Relaxed structures from a DFT study of Ti on Si's site at the perfect screw dislocation in Si (Fd-3m)

They can include metastable forms and reference structures, such as a clean host or a free molecule. Learned potentials proposed many of the starting structures, and made any amorphous part.

The defect in the dipole's cell (Si575Ti, charge -1, net moment 0.5 μB), relaxed in r2SCAN:
576
Lattice="20.3435 -18.8596 1.9249 19.8426 18.8596 -1.9245 0 0 15.3992" pbc="T T T"
Si 28.895 9.809 -0.941
Si 13.284 8.968 -0.696
Si 26.662 9.064 -0.72
Si 13.279 6.612 -0.627
Si 15.503 9.777 -0.559
Si 24.414 13.008 -0.572
Si 17.766 5.879 -0.46
Si 24.447 5.921 -0.516
Si 19.976 9.04 -0.493
Si 22.198 9.843 -0.53
Si 15.502 12.136 -0.536
Si 22.191 12.202 -0.486
Si 17.721 12.937 -0.455
Si 19.985 6.683 -0.445
Si 17.794 3.524 -0.316
Si 17.699 15.292 -0.33
Si 19.912 16.106 -0.303
Si 19.848 18.458 -0.056
Si 15.734 0.366 -0.026
Si 39.056 0.388 -0.002
Si 13.569 -0.452 0.051
Si 5.594 0.443 0.08
Si 28.796 0.518 0.298
Si 34.568 3.534 0.252
Si 24.643 -3.509 0.394
Si 13.502 -2.811 0.362
Si 5.484 2.787 0.358
Si 26.864 -2.704 0.532
Si 11.317 -3.701 0.647
Si 7.716 3.51 0.608
Si 11.305 -6.021 0.725
Si 7.71 5.885 0.701
Si 29.142 -6.666 0.83
Si 30.026 6.667 0.877
Si 30.019 9.025 0.937
Si 9.055 -6.691 1.05
Si 9.926 6.655 1.048
Si 9.926 9.02 0.964
Ti 32.586 2.246 1.072
Si 31.359 -5.892 1.166
Si 31.327 -3.511 1.244
Si 27.774 5.992 1.198
Si 12.161 9.769 1.182
Si 25.55 9.846 1.249
Si 27.761 3.669 1.279
Si 14.411 5.847 1.344
Si 25.547 12.211 1.304
Si 6.764 -2.664 1.377
Si 12.205 2.68 1.352
Si 16.633 6.649 1.439
Si 23.329 6.704 1.416
Si 16.627 9.006 1.382
Si 23.322 9.062 1.378
Si 18.848 9.808 1.429
Si 14.368 12.952 1.356
Si 4.545 -3.488 1.497
Si 33.54 -2.726 1.454
Si 25.57 2.79 1.549
Si 14.427 3.489 1.495
Si 21.108 5.903 1.487
Si 18.839 12.164 1.465
Si 21.058 12.968 1.46
Si 10.284 -0.549 1.604
Si 18.919 2.736 1.642
Si 21.132 3.546 1.623
Si 21.029 15.322 1.594
Si 33.448 -0.347 1.74
Si 25.501 0.43 1.849
Si 23.336 -0.383 1.923
Si 2.195 0.418 1.901
Si 12.404 0.356 1.885
Si 18.988 0.386 1.907
Si 35.702 0.394 1.883
Si 16.781 -0.43 1.957
Si 6.674 -0.339 2.027
Si 19.153 -16.12 2.174
Si 21.366 -15.305 2.202
Si 21.277 -3.538 2.209
Si 16.83 -2.783 2.188
Si 35.616 2.743 2.21
Si 21.346 -12.95 2.332
Si 19.088 -6.694 2.34
Si 21.306 -5.891 2.349
Si 14.618 -3.588 2.293
Si 23.488 -2.725 2.254
Si 4.358 3.577 2.283
Si 16.892 -12.2 2.379
Si 23.564 -12.147 2.407
Si 16.88 -9.846 2.429
Si 23.563 -9.789 2.439
Si 19.1 -9.049 2.383
Si 14.629 -5.943 2.424
Si 14.671 -12.988 2.472
Si 25.788 -6.628 2.509
Si 10.153 -2.772 2.515
Si 12.41 -9.09 2.632
Si 25.784 -8.984 2.574
Si 12.414 -6.742 2.637
Si 28.033 -3.493 2.576
Si 30.992 3.598 2.631
Si 28.024 -5.861 2.695
Si 8.814 2.869 2.654
Si 28.792 0.574 2.828
Si 31.116 5.922 2.779
Si 8.709 0.563 2.93
Si 28.893 9.829 2.918
Si 7.936 -5.869 3.04
Si 11.06 5.852 3.041
Si 32.506 -6.737 3.089
Si 7.946 -3.5 3.154
Si 30.242 -2.763 3.205
Si 28.832 2.879 3.181
Si 11.063 3.485 3.185
Si 13.285 6.638 3.227
Si 26.663 6.714 3.175
Si 13.278 9.002 3.155
Si 26.663 9.072 3.158
Si 24.441 5.929 3.342
Si 15.501 9.798 3.282
Si 22.196 9.836 3.316
Si 15.489 12.162 3.298
Si 24.412 12.997 3.266
Si 34.688 -3.534 3.384
Si 17.76 5.869 3.386
Si 19.981 6.677 3.4
Si 19.974 9.033 3.352
Si 22.19 12.194 3.359
Si 17.715 12.948 3.391
Si 36.915 -2.769 3.523
Si 3.396 -2.719 3.477
Si 15.567 2.7 3.477
Si 17.784 3.513 3.529
Si 24.456 3.574 3.472
Si 17.687 15.306 3.515
Si 19.902 16.111 3.548
Si 22.246 2.767 3.572
Si 26.763 -0.34 3.727
Si 3.24 -0.378 3.816
Si 36.87 -0.416 3.761
Si 15.606 0.358 3.832
Si 22.29 0.416 3.836
Si 32.468 0.419 3.826
Si 39.079 0.394 3.819
Si 19.829 18.461 3.815
Si 13.38 -0.458 3.933
Si 20.101 -0.401 3.862
Si 5.405 0.438 3.897
Si 22.492 -16.092 4.098
Si 18.013 -15.329 4.125
Si 17.95 -3.567 4.128
Si 20.161 -2.753 4.105
Si 30.373 -0.541 4.126
Si 24.633 -3.489 4.241
Si 13.489 -2.802 4.211
Si 5.47 2.796 4.208
Si 34.487 3.503 4.232
Si 18.006 -12.976 4.281
Si 24.686 -12.93 4.334
Si 20.228 -12.177 4.268
Si 20.219 -9.82 4.31
Si 15.752 -6.722 4.337
Si 22.436 -6.658 4.298
Si 17.971 -5.922 4.259
Si 15.754 -9.078 4.37
Si 22.442 -9.017 4.35
Si 24.658 -5.852 4.392
Si 26.851 -2.667 4.358
Si 32.24 2.746 4.397
Si 13.525 -12.236 4.451
Si 26.909 -12.15 4.504
Si 13.535 -9.883 4.511
Si 26.91 -9.794 4.515
Si 11.257 -3.525 4.462
Si 7.656 3.684 4.493
Si 11.263 -5.9 4.561
Si 7.67 6.004 4.566
Si 29.146 -6.683 4.683
Si 29.14 -9.042 4.76
Si 30 6.7 4.755
Si 9.929 9.026 4.815
Si 30.009 9.049 4.805
Si 9.048 -6.668 4.91
Si 9.922 6.667 4.893
Si 31.398 -6.014 5.002
Si 31.408 -3.692 5.067
Si 27.791 5.9 5.068
Si 12.159 9.777 5.057
Si 25.533 9.871 5.101
Si 6.774 -2.697 5.197
Si 12.218 2.651 5.229
Si 27.76 3.526 5.198
Si 14.412 5.835 5.19
Si 16.627 9.006 5.221
Si 23.315 9.065 5.231
Si 25.531 12.225 5.159
Si 14.379 12.924 5.226
Si 4.553 -3.505 5.333
Si 33.589 -2.784 5.333
Si 14.438 3.472 5.349
Si 21.099 5.907 5.338
Si 16.634 6.645 5.284
Si 23.318 6.708 5.27
Si 18.852 9.807 5.275
Si 18.844 12.165 5.306
Si 21.066 12.971 5.305
Si 25.548 2.786 5.419
Si 21.04 15.328 5.435
Si 8.69 0.532 5.451
Si 18.91 2.739 5.49
Si 21.121 3.553 5.474
Si 33.659 -0.422 5.646
Si 6.571 -0.373 5.731
Si 18.968 0.387 5.734
Si 25.679 0.441 5.671
Si 35.828 0.373 5.746
Si 16.778 -0.432 5.761
Si 23.457 -0.375 5.766
Si 2.194 0.415 5.798
Si 12.302 0.325 5.879
Si 19.15 -16.117 6.011
Si 21.368 -15.311 6.04
Si 16.823 -2.782 6.029
Si 14.613 -3.591 6.138
Si 21.285 -3.53 6.063
Si 23.501 -2.718 6.113
Si 35.659 2.71 6.083
Si 4.353 3.574 6.137
Si 21.352 -12.956 6.181
Si 16.878 -12.206 6.23
Si 19.096 -9.049 6.235
Si 19.09 -6.693 6.193
Si 21.309 -5.887 6.2
Si 14.655 -13.003 6.333
Si 23.571 -12.154 6.257
Si 16.874 -9.85 6.281
Si 23.564 -9.798 6.288
Si 14.629 -5.944 6.266
Si 25.791 -9.016 6.418
Si 12.406 -6.726 6.441
Si 25.784 -6.654 6.353
Si 28.005 -3.501 6.395
Si 8.822 2.755 6.358
Si 12.404 -9.082 6.459
Si 28.009 -5.868 6.537
Si 10.163 -2.882 6.509
Si 31.11 3.493 6.492
Si 30.363 -0.57 6.648
Si 31.13 5.861 6.596
Si 10.266 -0.576 6.783
Si 28.886 9.83 6.781
Si 7.918 -5.864 6.903
Si 30.254 -2.88 6.911
Si 11.043 5.845 6.883
Si 32.503 -6.728 6.985
Si 7.915 -3.498 7.035
Si 11.03 3.478 7.005
Si 26.65 6.732 6.992
Si 13.285 8.964 6.999
Si 26.653 9.079 6.988
Si 28.903 2.768 7.115
Si 13.281 6.61 7.07
Si 15.507 9.769 7.132
Si 15.508 12.124 7.148
Si 24.414 13.007 7.13
Si 17.766 5.882 7.24
Si 24.437 5.928 7.189
Si 19.975 9.041 7.206
Si 22.199 9.843 7.172
Si 22.19 12.202 7.214
Si 17.725 12.932 7.24
Si 34.705 -3.579 7.259
Si 3.417 -2.722 7.317
Si 15.586 2.71 7.338
Si 24.439 3.573 7.336
Si 19.987 6.684 7.257
Si 36.918 -2.78 7.389
Si 22.232 2.767 7.422
Si 17.797 3.527 7.387
Si 17.705 15.287 7.362
Si 19.916 16.103 7.393
Si 32.398 0.339 7.533
Si 22.285 0.413 7.643
Si 19.854 18.454 7.638
Si 3.372 -0.378 7.672
Si 20.079 -0.402 7.69
Si 26.662 -0.374 7.711
Si 36.87 -0.432 7.66
Si 15.735 0.367 7.675
Si 39.06 0.388 7.694
Si 13.57 -0.45 7.752
Si 5.597 0.44 7.777
Si 22.483 -16.091 7.953
Si 18.029 -15.333 7.972
Si 17.94 -3.563 7.975
Si 20.151 -2.753 7.951
Si 28.78 0.536 7.983
Si 18.009 -12.981 8.126
Si 20.228 -12.178 8.113
Si 22.434 -6.664 8.147
Si 17.962 -5.92 8.108
Si 24.641 -3.508 8.092
Si 13.503 -2.809 8.064
Si 5.486 2.784 8.053
Si 34.519 3.472 8.079
Si 24.688 -12.931 8.193
Si 20.22 -9.823 8.157
Si 15.748 -9.079 8.222
Si 22.441 -9.02 8.197
Si 15.743 -6.722 8.189
Si 24.657 -5.866 8.238
Si 26.861 -2.701 8.23
Si 13.52 -12.226 8.303
Si 11.318 -3.699 8.35
Si 32.303 2.647 8.255
Si 7.717 3.507 8.304
Si 26.903 -12.132 8.402
Si 13.521 -9.862 8.361
Si 26.907 -9.782 8.392
Si 11.305 -6.018 8.428
Si 7.709 5.881 8.4
Si 29.142 -6.675 8.528
Si 29.143 -9.038 8.611
Si 30.02 6.662 8.597
Si 30.024 9.023 8.649
Si 9.924 6.649 8.747
Si 9.924 9.012 8.663
Si 9.051 -6.676 8.763
Si 31.359 -5.911 8.865
Si 31.354 -3.539 8.947
Si 27.766 6.003 8.901
Si 12.16 9.754 8.88
Si 27.762 3.684 8.997
Si 14.411 5.848 9.044
Si 25.55 9.848 8.961
Si 25.545 12.213 9.01
Si 6.764 -2.668 9.081
Si 12.204 2.681 9.052
Si 16.633 6.65 9.139
Si 23.331 6.706 9.127
Si 16.626 9.007 9.082
Si 23.321 9.064 9.084
Si 18.848 9.807 9.13
Si 14.386 12.889 9.061
Si 4.544 -3.489 9.198
Si 33.584 -2.807 9.191
Si 14.426 3.489 9.195
Si 21.11 5.905 9.193
Si 18.839 12.163 9.165
Si 21.057 12.967 9.16
Si 10.284 -0.548 9.305
Si 25.575 2.792 9.257
Si 21.136 3.548 9.339
Si 21.028 15.321 9.295
Si 18.922 2.739 9.35
Si 33.477 -0.464 9.472
Si 23.335 -0.383 9.623
Si 2.2 0.415 9.597
Si 12.403 0.356 9.585
Si 18.989 0.388 9.61
Si 25.501 0.431 9.55
Si 35.701 0.357 9.588
Si 16.782 -0.429 9.659
Si 6.673 -0.342 9.728
Si 19.152 -16.12 9.865
Si 21.365 -15.305 9.893
Si 21.275 -3.54 9.908
Si 16.83 -2.782 9.889
Si 35.661 2.7 9.945
Si 21.344 -12.951 10.031
Si 19.085 -6.7 10.039
Si 21.303 -5.895 10.048
Si 14.618 -3.588 9.994
Si 23.485 -2.726 9.952
Si 4.363 3.574 9.977
Si 16.878 -12.22 10.077
Si 23.563 -12.149 10.106
Si 16.872 -9.862 10.129
Si 23.562 -9.792 10.138
Si 19.094 -9.057 10.082
Si 14.63 -5.943 10.125
Si 14.655 -13.025 10.174
Si 25.785 -6.634 10.207
Si 10.152 -2.771 10.217
Si 12.413 -9.092 10.337
Si 25.782 -8.988 10.273
Si 12.415 -6.743 10.339
Si 28.032 -3.505 10.267
Si 31.182 3.461 10.338
Si 28.021 -5.871 10.391
Si 8.811 2.868 10.354
Si 31.161 5.827 10.446
Si 28.796 0.556 10.497
Si 8.707 0.562 10.631
Si 28.908 9.801 10.64
Si 11.059 5.85 10.742
Si 32.508 -6.758 10.787
Si 7.936 -5.871 10.755
Si 28.929 2.857 10.83
Si 7.945 -3.5 10.862
Si 30.244 -2.792 10.886
Si 11.06 3.484 10.885
Si 13.284 6.636 10.928
Si 26.681 6.705 10.895
Si 13.277 8.998 10.859
Si 26.67 9.063 10.865
Si 15.504 9.784 10.993
Si 22.194 9.838 11.02
Si 15.496 12.142 11.016
Si 24.409 12.998 10.97
Si 34.728 -3.625 11.086
Si 17.758 5.872 11.089
Si 24.455 5.926 11.05
Si 19.979 6.678 11.104
Si 19.972 9.034 11.055
Si 22.187 12.195 11.061
Si 17.717 12.94 11.097
Si 36.93 -2.794 11.225
Si 3.395 -2.719 11.178
Si 15.564 2.701 11.178
Si 17.78 3.515 11.232
Si 24.491 3.571 11.195
Si 17.692 15.297 11.223
Si 22.269 2.768 11.284
Si 19.905 16.107 11.253
Si 26.77 -0.347 11.419
Si 3.239 -0.378 11.517
Si 36.885 -0.44 11.455
Si 15.605 0.358 11.532
Si 22.297 0.416 11.54
Si 32.497 0.353 11.515
Si 39.09 0.38 11.516
Si 19.829 18.457 11.52
Si 13.38 -0.458 11.633
Si 20.105 -0.401 11.563
Si 5.404 0.437 11.598
Si 22.499 -16.094 11.787
Si 18.034 -15.345 11.826
Si 17.951 -3.568 11.828
Si 20.162 -2.753 11.805
Si 30.378 -0.575 11.782
Si 24.632 -3.493 11.936
Si 13.488 -2.803 11.912
Si 5.468 2.796 11.907
Si 34.525 3.477 11.93
Si 18.005 -12.989 11.978
Si 24.685 -12.932 12.032
Si 20.224 -12.181 11.966
Si 20.218 -9.823 12.009
Si 22.44 -9.019 12.049
Si 15.753 -6.727 12.037
Si 22.434 -6.661 11.997
Si 17.971 -5.923 11.959
Si 26.851 -2.677 12.048
Si 15.755 -9.084 12.071
Si 24.656 -5.856 12.089
Si 13.54 -12.247 12.152
Si 26.908 -12.154 12.203
Si 13.539 -9.893 12.213
Si 26.907 -9.8 12.214
Si 11.256 -3.527 12.163
Si 32.321 2.655 12.191
Si 7.654 3.684 12.193
Si 11.264 -5.903 12.263
Si 7.668 6.004 12.266
Si 29.141 -6.695 12.38
Si 29.137 -9.051 12.458
Si 30.069 6.581 12.479
Si 9.928 9.026 12.516
Si 30.039 8.966 12.506
Si 9.056 -6.686 12.62
Si 9.921 6.667 12.593
Si 31.395 -6.039 12.697
Si 31.403 -3.724 12.754
Si 27.832 5.863 12.772
Si 12.157 9.777 12.761
Si 25.536 9.867 12.802
Si 6.771 -2.694 12.9
Si 12.214 2.651 12.929
Si 27.897 3.489 12.912
Si 14.41 5.835 12.893
Si 16.627 9.003 12.932
Si 23.316 9.064 12.931
Si 25.533 12.222 12.859
Si 14.376 12.918 12.94
Si 4.55 -3.504 13.036
Si 33.609 -2.883 13.006
Si 14.433 3.472 13.049
Si 21.102 5.906 13.038
Si 16.632 6.644 12.99
Si 23.322 6.706 12.971
Si 18.85 9.807 12.979
Si 18.843 12.164 13.013
Si 21.064 12.972 13.008
Si 25.639 2.781 13.124
Si 21.04 15.328 13.141
Si 8.689 0.533 13.153
Si 18.911 2.738 13.189
Si 21.124 3.551 13.173
Si 33.701 -0.552 13.274
Si 6.569 -0.371 13.433
Si 35.833 0.349 13.433
Si 18.969 0.385 13.434
Si 25.7 0.434 13.374
Si 16.778 -0.433 13.46
Si 23.47 -0.374 13.467
Si 2.194 0.415 13.501
Si 12.3 0.325 13.579
Si 19.187 -16.129 13.699
Si 21.39 -15.315 13.734
Si 16.823 -2.784 13.728
Si 35.733 2.696 13.746
Si 14.613 -3.595 13.837
Si 21.29 -3.53 13.763
Si 23.507 -2.718 13.812
Si 4.354 3.575 13.84
Si 21.351 -12.959 13.878
Si 16.881 -12.214 13.929
Si 19.097 -9.051 13.934
Si 19.091 -6.694 13.893
Si 21.311 -5.887 13.9
Si 14.663 -13.024 14.038
Si 23.569 -12.157 13.956
Si 16.876 -9.856 13.981
Si 23.561 -9.802 13.987
Si 14.628 -5.95 13.965
Si 25.787 -9.024 14.117
Si 12.405 -6.735 14.14
Si 25.775 -6.665 14.051
Si 27.982 -3.527 14.087
Si 8.82 2.756 14.06
Si 12.408 -9.093 14.157
Si 27.997 -5.886 14.234
Si 10.162 -2.882 14.208
Si 30.286 -0.637 14.279
Si 31.19 5.721 14.354
Si 10.265 -0.576 14.482
Si 31.394 3.29 14.465
Si 7.919 -5.865 14.6
Si 30.227 -2.927 14.588
Si 11.042 5.847 14.584
Si 32.499 -6.727 14.689
Si 7.915 -3.499 14.734
Si 11.028 3.479 14.706
Si 26.666 6.713 14.683
Si 29.036 2.746 14.878
Si 34.702 -3.583 14.968
Si 3.415 -2.72 15.02
Si 32.343 0.279 14.978
Si 15.583 2.708 15.035
Si 24.463 3.566 15.015
Si 36.916 -2.783 15.093
Si 22.247 2.765 15.111
Si 22.29 0.412 15.339
Si 3.37 -0.376 15.375
Si 20.082 -0.403 15.387
Si 26.674 -0.378 15.418
Si 36.865 -0.432 15.358
Si 20.154 -2.753 15.65
Si 22.485 -16.091 15.658
Si 18.08 -15.34 15.655
Si 17.942 -3.563 15.674
Si 18.013 -12.985 15.825
Si 20.23 -12.179 15.812
Si 22.434 -6.664 15.847
Si 17.964 -5.919 15.807
Si 24.687 -12.929 15.893
Si 20.221 -9.823 15.857
Si 15.751 -9.08 15.921
Si 22.442 -9.02 15.897
Si 15.745 -6.724 15.887
Si 24.657 -5.867 15.938
Si 13.521 -12.229 16
Si 26.904 -12.13 16.102
Si 13.524 -9.866 16.059
Si 26.908 -9.779 16.093
Si 29.144 -9.032 16.312
